First-principles data

UCoC2 in P4/nmm
functional: r²SCAN
density: 12.07 g/cm^3
energy relative to competing phases: 29 meV per atom
cohesion energy: 6.52 eV per atom
density of states at the Fermi level: 0.58 per eV per atom

Hf4La3O24RbSb2Te2 in P1, #1
functional: HSE06
theoretical smallest direct gap: 5.00 eV

ThCr2Si2-type Co2P2Sm
functional: r²SCAN
K_0: 143 GPa

Ni8Rh4SnSb8Te7 in P3m1, no spin
functional: r²SCAN
atomic volume: 20.9 Å³ per atom

L1₁-ordered CuPt, (0001) surface
functional: r²SCAN
specific surface energy: 1.71 J/m²

N2ZnZr in Pna2_1, #33, spin polarisation off
functional: HSE06
formation energy: -0.96 eV per atom

BeCu2SeSiTe3 in P1, #1
functional: r²SCAN
net magnetic moment μ: 0.00 Bohr magnetons per atom

Fe40TiZn7 in Cm, #8
functional: r²SCAN
remark: the magnetic order is undecided
net magnetic moment μ: 2.15 Bohr magnetons per atom